DFT results

[r²SCAN] Ca2IrAg (P4/mmm): size of the Ir NMR quadrupolar coupling CQ = 266 MHz, frequency of the uppermost Ir NQR line = 133 MHz
[r²SCAN] BaAu2Zn2 (I4/mmm): size of the Au NMR quadrupolar coupling CQ = 132 MHz, frequency of the uppermost Au NQR line = 66.0 MHz
[r²SCAN] Ta6Nb2Au (C2/m): size of the Au NMR quadrupolar coupling CQ = 52.1 MHz, frequency of the uppermost Au NQR line = 26.0 MHz
[r²SCAN] ZnAuO2 (zinc gold oxide) (R-3m, #166): size of the Au NMR quadrupolar coupling CQ = 436 MHz, frequency of the uppermost Au NQR line = 218 MHz
[r²SCAN] Co-Ni-Pd compound CoNi2Pd6 (Fmmm, #69): size of the Ni NMR quadrupolar coupling CQ = 26.2 MHz, frequency of the uppermost Ni NQR line = 13.1 MHz
[r²SCAN] Na2CaHgF6 (R3): size of the Hg NMR quadrupolar coupling CQ = 58.2 MHz, frequency of the uppermost Hg NQR line = 29.1 MHz
[r²SCAN] RbOsO4 (rubidium osmium oxide) (I41/a, #88): size of the Os NMR quadrupolar coupling CQ = 291 MHz, frequency of the uppermost Os NQR line = 145 MHz
[r2SCAN+U] CuIr2O6 (P42/mnm): size of the Ir NMR quadrupolar coupling CQ = 377 MHz, frequency of the uppermost Ir NQR line = 188 MHz
[r2SCAN+U] SrPuIrO6 (strontium plutonium iridium oxide) (P-31c, #163): size of the Ir NMR quadrupolar coupling CQ = 434 MHz, frequency of the uppermost Ir NQR line = 228 MHz
[r2SCAN+rVV10] Rb2OsI2Br4 (Fmmm, #69): size of the Os NMR quadrupolar coupling CQ = 677 MHz, frequency of the uppermost Os NQR line = 339 MHz
[r²SCAN] La2Au6Sn (P-3m1): size of the Au NMR quadrupolar coupling CQ = 119 MHz, frequency of the uppermost Au NQR line = 61.2 MHz
[r²SCAN] Ba4Ti2IrO10 (Cmce): size of the Ir NMR quadrupolar coupling CQ = 578 MHz, frequency of the uppermost Ir NQR line = 313 MHz
[r²SCAN] Cu2AuSi (Pnma): size of the Au NMR quadrupolar coupling CQ = 202 MHz, frequency of the uppermost Au NQR line = 107 MHz
[r²SCAN] LaIr2Al3 (Cmcm): size of the Ir NMR quadrupolar coupling CQ = 523 MHz, frequency of the uppermost Ir NQR line = 263 MHz
[r²SCAN] TiPt7Ge2 (titanium platinum germanide) (I4/mmm, #139): size of the Ge NMR quadrupolar coupling CQ = 0.985 MHz, frequency of the uppermost Ge NQR line = 0.164 MHz
[r²SCAN] ordered SrIn0.5Ga0.5 (P21/m, #11): size of the Ga NMR quadrupolar coupling CQ = 29.2 MHz, frequency of the uppermost Ga NQR line = 14.7 MHz
[r²SCAN] Hf-Ir-Zn compound HfIrZn (Cmcm, #63): size of the Ir NMR quadrupolar coupling CQ = 29.2 MHz, frequency of the uppermost Ir NQR line = 15.2 MHz
[r2SCAN+rVV10] SrHgPaBr6 (P-31c): size of the Hg NMR quadrupolar coupling CQ = 5.09 MHz, frequency of the uppermost Hg NQR line = 2.54 MHz
[r²SCAN] La-Ir-Pt-Ga compound LaIrPtGa5 (Imm2, #44): size of the Ir NMR quadrupolar coupling CQ = 67.3 MHz, frequency of the uppermost Ir NQR line = 38.3 MHz, principal EFG component Vzz at the Pt site = -5.78 ×10²¹ V/m², asymmetry parameter η of the Pt EFG tensor = 0.08
[r²SCAN] Ba-Au-Zn-In compound Ba2AuZn3In4 (P-4m2, #115): size of the Au NMR quadrupolar coupling CQ = 17.3 MHz, frequency of the uppermost Au NQR line = 8.64 MHz
[r²SCAN] Ba6IrPd2Au (R3): size of the Au NMR quadrupolar coupling CQ = 106 MHz, frequency of the uppermost Au NQR line = 53.1 MHz
[r²SCAN] Ba-Sr-In compound BaSr2In (P4mm, #99): size of the In NMR quadrupolar coupling CQ = 137 MHz, frequency of the uppermost In NQR line = 22.8 MHz
[r²SCAN] Ba-Sr-Ag-Au compound BaSrAgAu (Amm2, #38): size of the Au NMR quadrupolar coupling CQ = 171 MHz, frequency of the uppermost Au NQR line = 85.4 MHz
[r2SCAN+rVV10] Ag2PbOsCl8 (P2/m): size of the Os NMR quadrupolar coupling CQ = 332 MHz, frequency of the uppermost Os NQR line = 183 MHz
[r²SCAN] LaAu2Zn4 (Cmmm): size of the Au NMR quadrupolar coupling CQ = 191 MHz, frequency of the uppermost Au NQR line = 95.6 MHz
[r²SCAN] RbHg2InF8 (P-1): size of the Hg NMR quadrupolar coupling CQ = 310 MHz, frequency of the uppermost Hg NQR line = 174 MHz
[r²SCAN] La6CoIrPt2 (R3): size of the Ir NMR quadrupolar coupling CQ = 4.96 MHz, frequency of the uppermost Ir NQR line = 2.48 MHz
[r²SCAN] Sc-Pd-Au compound ScPd6Au2 (P42/mnm, #136): size of the Au NMR quadrupolar coupling CQ = 123 MHz, frequency of the uppermost Au NQR line = 61.5 MHz
[r²SCAN] SrAuF6 (strontium gold fluoride) (P-1, #2): size of the Au NMR quadrupolar coupling CQ = 296 MHz, frequency of the uppermost Au NQR line = 149 MHz
[r²SCAN] Sc-Pt-Au compound ScPt2Au (I-4m2, #119): size of the Au NMR quadrupolar coupling CQ = 188 MHz, frequency of the uppermost Au NQR line = 93.8 MHz
[r²SCAN] Eu2Os2Si2B (C2/m): size of the Os NMR quadrupolar coupling CQ = 168 MHz, frequency of the uppermost Os NQR line = 87.2 MHz
[r²SCAN] Sr-Pd-Au-In compound Sr2PdAuIn4 (Amm2, #38): size of the Au NMR quadrupolar coupling CQ = 132 MHz, frequency of the uppermost Au NQR line = 75.9 MHz